- FeB-type titanium monosilicide, (001) slab, 14.9 Å film: LDA (remark: doubtful: it includes the strain energy of another functional's geometry) surface energy 2.84 J/m^2
- silicon dioxide in I-4, #82, (110) slab, 12.3 Å film: LDA surface energy 1.84 J/m^2; vs lab value: SiO2 (amorphous): mean surface energy 0.26 J/m² (296 K, total surface energy, anhydrous, heat of solution)
- NbMo3CN3 in P3m1, neutral Nb-on-Mo antisite (site 1 of 3), 32-atom cell, from the pure elements: LDA (remark: doubtful: it includes the strain energy of another functional's geometry) ΔEf -1.64 eV
- In3AlGa2P2As4 in C222: r2SCAN electron band mass 0.06 mₑ
- fluorite-type cobalt disilicide in Fm-3m, #225: WC near-Fermi-level density of states (DOS, window half-width ≈ 0.2 eV) 0.339 states/eV per atom, average vF 7.525 10⁵ m/s
- zabuyelite (lithium carbonate) in C2/c, #15, (001) slab, 8.4 Å film: PET-OMAD-S (machine-learned potential) surface energy 0.20 J/m^2
- PbB2GeO6 in R-3, rhombohedral, zinc atom occupying a boron lattice site, substitution level 1/8: PBEsol substitutional energy 5.10 eV
- nickel antimony sulfide in P2₁3, #198, (001) slab, 11.7 Å film: LDA (remark: doubtful: it includes the strain energy of another functional's geometry) surface energy 0.87 J/m^2
- NbWMoSi₆ in Imm2, #44, neutral Si vacancy (VSi) (next to 2 Mo, 2 Nb, 5 Si and 1 W), 27-atom cell: PBE near-Fermi-level density of states (DOS, window half-width ≈ 0.4 eV) 0.396 states/eV per atom
- ordered Hf₀.₅Zr₀.₅BrCl₃ in P1, #1: MACE-MPA-0+D3(BJ) (machine-learned potential) shear modulus (VRH average) 7.34 GPa, E_Hill 18.55 GPa, maximum phonon frequency at Γ (simulation cell) 381.3 cm^-1, energy of mixing ΔE_mix (reference states: HfZrCl₈ and HfZrBr₈, both in space group P2) -0.707 meV atom⁻¹, Voigt-Reuss-Hill Poisson ratio ν_VRH 0.265
- Li4AlTaO6 in Amm2, (010) surface, 15.5 Å film: PBEsol IP 5.10 eV
- WSSe in P-3m1, #164, 2D sheet, 4 layers: LDA electron affinity χ 5.17 eV
- lithium hydroxide in P4/nmm, #129, 2D sheet, 2 layers: PBE+D3(BJ) electron affinity χ 1.07 eV
- LaScNb2O8 in I-4: vdW-DF atomic volume 13.3 Å³/atom
- ordered Hf₀.₅Zr₀.₅O₂ in Pmmn, #59, (100) slab, 3.6 Å film: PBEsol (remark: doubtful: it includes the strain energy of another functional's geometry) surface energy 1.08 J/m^2
- Co₂CSe in Pmn2₁, #31, (100) slab, 4.2 Å film: PBE surface energy 1.13 J/m^2